extra lanthanum atom in porous organosilicate glass (SiCOH) with a 2:3 methyl-to-Si ratio, charge state +1, averaged over cells by r²SCAN+rVV10 on r²SCAN geometries (remark: not checked against measurements; the glass is a bond-switching model; a lower path may be missing; a saddle is unconfirmed) => migration energy barrier to a distance of 10 Å, referenced to the lowest site 3.12 eV
(100) surface of MgO, initially bare, where 5.7 O per nm² are each replaced by 2 F, recoil ejection of Mg from the surface, 0 K, 1.41 nm² cell, Mg kicked outward along the normal, 3 Mg-O and 2 Mg-F bonds to the surface, 2.27 Å below the topmost atom by r2SCAN (remark: not checked against measurements) => unrelaxed removal energy of neutral Mg (all atoms fixed) 11.61 eV
cubic In₂O₃, point defect Ru_In, charge +1, spin 1, on the In site with 6 O at a mean 2.18 Å, about Ci symmetry, nucleus: O with 1 Ru at 1.97 Å and 3 In at 2.22 to 2.30 Å, 1.97 Å from the atom with the most spin, mean of 2 alike by HSE06 => ¹⁷O principal hyperfine coupling constant (smallest in magnitude) -6.04 MHz, principal component of A(¹⁷O) with the second-largest magnitude 6.54 MHz, ¹⁷O principal hyperfine coupling constant (largest in magnitude) -8.83 MHz, core-polarisation term of the isotropic ¹⁷O HFCC 5.61 MHz
I-doped CdTe (F-43m, 9.0×10²⁰ cm⁻³, 6.25% of Te sites substituted), neutral dopants in a periodic supercell, lattice constants fixed at the undoped r2SCAN+rVV10 values, without SOC by HSE06 on r²SCAN geometries (remark: this method missed its lab check) => theoretical shift in bandgap energy from the undoped to the doped crystal (host-like band edges) -0.038 eV